TASK on r2SCAN geometries predicts that P-doped β-Ga2O3 (C2/m, 8.33% of Ga sites substituted, 3.2×10²¹ cm⁻³) (neutral dopants periodically arranged on Cs sites with 4-fold oxygen coordination, undoped lattice constants from r2SCAN, SOC omitted) (remark: not checked against measurements; another form is close in energy, and other methods may prefer it) has a theoretical mean energy of the lowest impurity band in the gap above the valence band edge of 0.12 eV, a theoretical E_min(IB) − E_VBM for the lowest in-gap impurity band of 0.06 eV, a theoretical top of the lowest impurity band in the band gap, measured from the valence band maximum of 0.16 eV, an occupation of the lowest dopant-induced band in the gap of 100 %, a share on P of the lowest impurity band in the gap of 1 % and a P-neighbor share of the lowest in-gap impurity band of 60 %.